First-principles data

We ran r2SCAN ΔSCF on r2SCAN+rVV10 geometries on a C atom (in C7H18NSi, which has no bond to the surface; bonded to 3 H and Si; one of 3 alike) of reacted trimethyl(pyrrolidino)silane (turned into C7H18NSi (with H from the slab, with no bond to the surface)) on amorphous SiO2 with a surface OH density of 4.1 nm⁻² (coverage 0.69 × 10¹⁴ cm⁻²) (remark: not checked against measurements; one small patch, and a learned potential made the glass; the surface is metastable, as it has a lower form; other products may be lower) and found that its core-level C 1s binding-energy shift (relative to C bonded to 3 H and Si in gaseous SiMe3(NC4H8)) is 0.90 eV, its initial-state part of the C 1s shift (relative to C bonded to 3 H and Si in gaseous SiMe3(NC4H8)) is 1.37 eV and its final-state (screening) part of the C 1s shift (relative to C bonded to 3 H and Si in gaseous SiMe3(NC4H8)) is -0.47 eV. We ran transition-state theory on r2SCAN+rVV10 on one H2O molecule in amorphous SiOCN with 11 at.% H (Si40O40N18C10H14 model) (at one cell's bottleneck, in a ring of 9 Si, 2 C, 2 N and 5 O atoms, centred 2.24 Å from the nearest atom of the undisturbed glass, closest contact O to H 2.26 Å) (remark: not checked against measurements; the glass is a bond-switching model; for the intact gas, which may also react with the glass; uncertain by an order of magnitude or more; a real film may be far more permeable) and found that its decadic logarithm of the gas permeability coefficient in mol·m⁻¹·s⁻¹·Pa⁻¹ for that cell at infinite dilution and 200 °C is -16.2 and its decadic logarithm of the gas permeability coefficient in mol·m⁻¹·s⁻¹·Pa⁻¹ for that cell at infinite dilution and 400 °C is -15.8. We ran HSE06 on r2SCAN geometries on a Ga atom (bonded to 4 O; 3.52 Å from the defect) at interstitial H (charge +1; as a hydroxyl; nearest metals Zn at 2.3 Å, Zn at 2.4 Å, Zn at 2.5 Å, Zn at 2.8 Å and Zn at 3.2 Å) in amorphous GaZnO_x (Ga/Zn = 1/1) (remark: such values missed their lab check; a learned potential made the glass) and found that its ⁷¹Ga C_Q is 13.6 MHz. We ran DFT (r2SCAN) on a Zn atom (neighbours O at 1.89, 1.93 and 1.94 Å; nearest metal Zn at 2.92 Å; 1.82 Å from the defect) at an O vacancy (charge +1; the missing O was bonded to 1 In, 1 Ga and 2 Zn; nearest metals Zn at 1.8 Å, In at 2.0 Å, Zn at 2.3 Å, Ga at 2.5 Å and Zn at 3.2 Å) in amorphous In-Ga-Zn oxide (In:Ga:Zn = 1:1:2) (remark: not checked against measurements; a learned potential made the glass; it may ionize in a larger cell; the isotropic part lacks core polarization; this form is never the stable one in HSE06) and found that its ⁶⁷Zn isotropic hf coupling is 145 MHz, its ⁶⁷Zn hyperfine tensor eigenvalue closest to zero is 137 MHz, its principal value of A(⁶⁷Zn) with the second-largest magnitude is 139 MHz and its ⁶⁷Zn HFC tensor principal value of greatest magnitude is 158 MHz. When the second intermediate in the aqueous cleavage of the Si-Si bond of Si(OH)-Si across the dimer of a nine-atom cage cut from Si(100) and capped with H (a cluster model of silicon) by HF (3 further explicit waters, etchant at 1 mol/L, associative path; at this point: with the bond broken and a new group on the center) is calculated with B3LYP-D4/C-PCM, the r(Si–Si_leaving) is 4.027 Å, the Si–F distance to the incoming group is 1.638 Å and the angle subtended at the central atom by the added group and the leaving group is 153 deg. We ran r2SCAN+rVV10 on a surface Al atom (bonded to 5 O; 0.7 Å below the adsorbate-free surface's top heavy atom) beside reacted AlMe3 (split into CH3Al (on O) and 2 × CH3 (on Al)) on clean α-Al2O3(0001) slab (coverage 0.73 × 10¹⁴ cm⁻²) (remark: other products may be lower) and found that its shortest Al-O bond distance is 1.72 Å and its max. Al-O bond distance is 2.11 Å. When gaseous VI3 (name: vanadium triiodide) is calculated with PBE0-D3(BJ)//ωB97X-D3(BJ) (remark: not checked against measurements), the IP_vert is 8.45 eV, the adiabatic ionization energy (AIE) is 8.44 eV and the electron affinity (adiabatic) is 3.35 eV. When the reaction N-H* + HfCl4 → N-HfCl3* + HCl (first ligand exchange) on amorphous Si3N4 with 4.3 NH2 and 4.3 NH per nm² (1.16 nm² cell) is calculated with transition-state theory on ωB97M-V//r2SCAN+rVV10 (remark: r2SCAN+rVV10 missed its lab check on barriers; a lower path may exist; its edge-sharing tetrahedra may be unusually reactive; one patch of a glass that a learned potential made; the products lie above the transition state), the log10(k/s⁻¹) from the adsorbed state at 100 °C is -2.0, the log10(k/s⁻¹) from the adsorbed state at 200 °C is 1.3, the log10(k/s⁻¹) from the adsorbed state at 300 °C is 3.5 and the log10(k/s⁻¹) from the adsorbed state at 400 °C is 5.0. We ran r2SCAN+rVV10 on polar orthorhombic (Pca21) HfO2 ((111) film at -2% biaxial strain, single domain, axis 1 the long one and 3 along the polarization as counted from fluorite) (remark: not checked against measurements) and found that its stress-form piezoelectric constant (e33) is -1.75 C/m2, its stress-form piezoelectric constant (e31) is -1.20 C/m2, its stress-form piezoelectric constant (e32) is -1.52 C/m2, its stress-form piezoelectric constant (e15) is -0.14 C/m2 and its stress-form piezoelectric constant (e24) is 0.69 C/m2. We ran transition-state theory on r2SCAN+rVV10 on pivalic acid adsorbed on clean molybdenum (110) surface (lateral cell area 1.12 nm², under 10 Pa of gas) and found that its log10 θ_mol,eq (fractional, non-reactive) at 250 °C is 0.0. When the gas-phase dissociative electron attachment e⁻ + CH2ClBr → CH2Cl + Br⁻ is calculated with B2GP-PLYP-D3(BJ)//ωB97X-D3(BJ) (remark: not checked against measurements), the 0 K thermochemical limit for the reaction is -0.60 eV. When a pair of neutral Si and S atoms in vacuum (state: lowest found, energy reference: free atoms) is calculated with scalar-relativistic PBE0 (remark: not checked against measurements), the potential energy of interaction with the atoms 0.4 Å apart is 1098.7 eV, the potential energy of interaction with the atoms 0.45 Å apart is 806.7 eV, the potential energy of interaction with the atoms 0.5 Å apart is 594.2 eV, the potential energy of interaction with the atoms 0.6 Å apart is 340.2 eV, the potential energy of interaction with the atoms 0.7 Å apart is 208.6 eV and the potential energy of interaction with the atoms 0.8 Å apart is 135.0 eV.